| compound | case | functional | remark | ω_soft (E ∥ a) [cm-1] | soft phonon frequency for polarization along b [cm-1] | ω_soft (E ∥ c) [cm-1] | fractional soft-mode contribution to ε_ion along a | b-axis soft-mode contribution normalized to the b-axis ionic dielectric constant | fractional soft-mode contribution to ε_ion along c |
|---|---|---|---|---|---|---|---|---|---|
| perovskite BaZrO3 with 1 Zn substituting for Zr and 1 O vacancy per 8 formula units | minimum-energy configuration among those sampled, fully optimized, Cm symmetry, a ≤ b ≤ c in pseudocubic notation | r²SCAN+rVV10 | this method missed its lab check; the cell is polar, so this may be a frozen ferroelectric's response; its symmetry isn't settled | 127 | 127 | 86 | 0.07 | 0.07 | 0.22 |
| a (111) superlattice of perovskite SrTiO3 and BaZrO3 | 2 and 2 cation planes in turn, stress-free, space group P1, pseudocubic axes a ≤ b ≤ c | r²SCAN+rVV10 | this method missed its lab check; functionals disagree on how polar it is; the cell is polar, so this may be a frozen ferroelectric's response; omits the quantum motion that keeps real SrTiO3 non-polar | 51 | 51 | 51 | 0.17 | 0.23 | 0.73 |
| Ruddlesden-Popper Ca5Ti4O13 | stress-free, space group Cmc21, the ideal Ruddlesden-Popper cell's axes a ≤ b | r²SCAN+rVV10 | this method missed its lab check; the cell is polar, so this may be a frozen ferroelectric's response | 66 | 66 | 211 | 0.37 | 0.37 | 0.22 |
| perovskite SrZrO3 containing 1 Sr vacancy and 2 interstitial H per 8 formula units | most stable configuration found, stress-free, Pm symmetry, pseudocubic setting (a ≤ b ≤ c) | r²SCAN+rVV10 | this method missed its lab check; the cell is polar, so this may be a frozen ferroelectric's response | 87 | 188 | 225 | 0.16 | 0.15 | 0.10 |
| layered Ruddlesden-Popper perovskite Sr5Ti4O13 | (001) film clamped to the lattice of LaNiO3, space group Ccce, the ideal Ruddlesden-Popper cell's axes a ≤ b | LDA | the same calculation in r2SCAN+rVV10 missed its lab check; r2SCAN+rVV10 missed a lab check of how strain shifts anatase's soft mode | 143 | 143 | 105 | 0.14 | 0.14 | 0.12 |
| (100) TiO2/SiO2 SL (anatase) | 3 and 1 cation planes in turn, stress-free, space group Pmma, the ideal anatase cell's axes | PBEsol | the same calculation in r2SCAN+rVV10 missed its lab check | 239 | 253 | 189 | 0.28 | 0.58 | 0.11 |
| Sr4Ti3O10:Pb (Ruddlesden-Popper structure, 2 Pb in place of Sr per 2 f.u.) | lowest-energy arrangement among those sampled, no residual stress, space group P1, a ≤ b on the ideal Ruddlesden-Popper lattice | PBEsol | the same calculation in r2SCAN+rVV10 missed its lab check; functionals disagree on whether it's polar; the cell is polar, so this may be a frozen ferroelectric's response | 57 | 47 | 65 | 0.34 | 0.56 | 0.22 |
| perovskite BaTiO3 with 1 Bi_Ba and 1 Li_Ba substitutions in 8 formula units | zero-stress geometry in P4mm, lowest-energy atomic arrangement found, axes chosen so that a_pc ≤ b_pc ≤ c_pc | PBEsol | the same calculation in r2SCAN+rVV10 missed its lab check; the cell is polar, so this may be a frozen ferroelectric's response | 81 | 81 | 169 | 0.31 | 0.31 | 0.32 |
| halite-structure MgO with 2 Al on the Mg sublattice and 2 N on the O sublattice, 16 formula units per cell | lowest arrangement found, stress-free, space group Fmmm, pseudocubic axes a ≤ b ≤ c | LDA | the same calculation in r2SCAN+rVV10 missed its lab check | 229 | 229 | 310 | 0.19 | 0.19 | 0.12 |